DFT results

orthorhombic Pd1 Sn3 (Cmce, #64) (r2SCAN-optimized geometry with lattice parameters b < c < a) was studied in PBEsol, where its mean Fermi velocity equals 7.07 ×10⁵ m/s.

Within LAK, hexagonal Ba1 Pd5 (P6/mmm, #191) (DFT-r2SCAN optimised crystal structure) is found to have a mean Fermi velocity of 4.07 ×10⁵ m/s.

Within r²SCAN with spin–orbit coupling, hexagonal Ga1 Hf1 Ni1 (P-62m, #189) (DFT-r2SCAN optimised crystal structure) is found to have a mean Fermi velocity of 4.72 ×10⁵ m/s.

cubic Lu1 Ni4 Sn1 (F-43m, #216) (DFT-r2SCAN optimised crystal structure) was studied in r²SCAN with spin–orbit coupling, where its mean Fermi velocity equals 2.84 ×10⁵ m/s.

Within r²SCAN, trigonal Al2 Ge2 Sr1 (P-3m1, #164) (DFT-r2SCAN optimised crystal structure) (remark: its Fermi surface is small, so slight doping could change this greatly; it has a gap, or nearly one, in some functional, so may be no metal) is found to have a mean Fermi velocity of 3.61 ×10⁵ m/s.

Ni12P5 (I4/m) (r2SCAN structure) was studied in PBEsol, where its mean Fermi velocity equals 2.87 ×10⁵ m/s.

hexagonal Ga1 Hf5 Sn3 (P6$_{3}$/mcm, #193) (DFT-r2SCAN optimised crystal structure) was studied in PBEsol, where its mean Fermi velocity equals 3.71 ×10⁵ m/s.

orthorhombic Hf1 Pd1 Si1 (Pnma, #62) (at the r2SCAN equilibrium geometry, lattice constants ordered b < a < c) was studied in r²SCAN (remark: its Fermi surface is small, so slight doping could change this greatly), where its mean Fermi velocity equals 3.86 ×10⁵ m/s.

Within r²SCAN, Zr2Ag (I4/mmm) (r2SCAN structure) is found to have a mean Fermi velocity of 5.16 ×10⁵ m/s.

Within r²SCAN, monoclinic Ni7 Zr2 (C2/m, #12) (r²SCAN geometry, a < c < b setting) is found to have a mean Fermi velocity of 2.86 ×10⁵ m/s.

niobium tin carbide MAX phase (DFT-r2SCAN optimised crystal structure) was studied in r²SCAN, where its mean Fermi velocity equals 7.16 ×10⁵ m/s.

LaRu2Ge2 (I4/mmm) (r2SCAN structure) was studied in HSE06, where its mean Fermi velocity equals 6.89 ×10⁵ m/s.

Within LAK, tetragonal Ca1 Ge2 Ru2 (I4/mmm, #139) (DFT-r2SCAN optimised crystal structure) is found to have a mean Fermi velocity of 4.41 ×10⁵ m/s.

Within LAK, Nb3Ru5B2 (P4/mbm) (r2SCAN structure) is found to have a mean Fermi velocity of 4.94 ×10⁵ m/s.

Within r²SCAN, orthorhombic Al2 Ba1 Si2 (Cmcm, #63) (r²SCAN geometry, a < c < b setting) is found to have a mean Fermi velocity of 5.81 ×10⁵ m/s.

Within r²SCAN, NiAs-type IrSb (DFT-r2SCAN optimised crystal structure) (remark: the lattice has imaginary phonons at 295 K in one or more functionals) is found to have a mean Fermi velocity of 9.01 ×10⁵ m/s.